First-principles data

A Ga atom (neighbours O at 1.87, 1.93 and 1.96 Å; nearest metal Ga at 3.16 Å; 1.71 Å from the defect) with the most spin in its sphere at an O vacancy (charge +1; the missing O was bonded to 3 Ga; nearest metals Ga at 1.7 Å, Ga at 2.5 Å, Ga at 2.6 Å, Ga at 3.6 Å and Ga at 3.6 Å) in non-crystalline Ga2O3 was studied in HSE06 on r2SCAN geometries (remark: not checked against measurements; a learned potential made the glass; this method's Ga and In couplings were 30 to 70% too small in two measured radicals; the isotropic part lacks core polarization; this form is never the stable one in HSE06), where its isotropic ⁶⁹Ga hyperfine coupling equals 4494 MHz, its principal ⁶⁹Ga hyperfine value (smallest in size) equals 4416 MHz, its principal ⁶⁹Ga hyperfine value (middle in size) equals 4417 MHz and its principal ⁶⁹Ga hyperfine value (largest in size) equals 4650 MHz. A Ga atom (neighbours O at 1.81, 1.87 and 1.89 Å; nearest metal Zn at 3.01 Å; 1.7 Å from the defect) with the most spin in its sphere at an O vacancy (charge +1; the missing O was bonded to 2 Ga and 1 Zn; nearest metals Ga at 1.7 Å, Ga at 1.8 Å, Zn at 3.3 Å, Ga at 3.9 Å and In at 3.9 Å) in amorphous InGaZnO4 of low density (5.24 g/cm³) was studied in r²SCAN (remark: not checked against measurements; a learned potential made the glass; this method's Ga and In couplings were 30 to 70% too small in two measured radicals; the isotropic part lacks core polarization; this form is never the stable one in HSE06), where its isotropic ⁶⁹Ga hyperfine coupling equals 1837 MHz, its principal ⁶⁹Ga hyperfine value (smallest in size) equals 1771 MHz, its principal ⁶⁹Ga hyperfine value (middle in size) equals 1772 MHz and its principal ⁶⁹Ga hyperfine value (largest in size) equals 1967 MHz. Within LAK on r2SCAN geometries, a Ga atom (neighbours O at 1.89, 1.93, 1.94, 1.99 and 2.06 Å; nearest metal Zn at 2.69 Å; 3.8 Å from the defect) at an O vacancy (charge +1; the missing O was bonded to 3 Ga; nearest metals Ga at 1.6 Å, Ga at 1.7 Å, Ga at 2.6 Å, Ga at 3.3 Å and Ga at 3.4 Å) in amorphous ternary oxide containing gallium and zinc in a mole ratio of 5 to 1 (remark: not checked against measurements; a learned potential made the glass; the structure isn't a minimum in HSE06; the isotropic part lacks core polarization; this form is never the stable one in HSE06) is found to have an isotropic ⁶⁹Ga hyperfine coupling of -13.9 MHz, a principal ⁶⁹Ga hyperfine value (smallest in size) of -13.5 MHz, a principal ⁶⁹Ga hyperfine value (middle in size) of -14.0 MHz and a principal ⁶⁹Ga hyperfine value (largest in size) of -14.3 MHz. Within r²SCAN, a Ga atom (neighbours O at 1.83 and 1.89 Å; H at 1.56 Å; nearest metal Zn at 2.54 Å; 1.56 Å from the defect) with the most spin in its sphere at an O vacancy holding one H (charge 0; as H on metal; the missing O was bonded to 1 Ga and 2 Zn; nearest metals Ga at 1.6 Å, Zn at 1.7 Å, Zn at 2.3 Å, Ga at 3.2 Å and Ga at 3.4 Å) in amorphous ternary oxide containing gallium and zinc in a mole ratio of 1 to 1 (remark: not checked against measurements; a learned potential made the glass; this method's Ga and In couplings were 30 to 70% too small in two measured radicals; the isotropic part lacks core polarization; this form is never the stable one in HSE06) is found to have an isotropic ⁶⁹Ga hyperfine coupling of 636 MHz, a principal ⁶⁹Ga hyperfine value (smallest in size) of 557 MHz, a principal ⁶⁹Ga hyperfine value (middle in size) of 561 MHz and a principal ⁶⁹Ga hyperfine value (largest in size) of 790 MHz.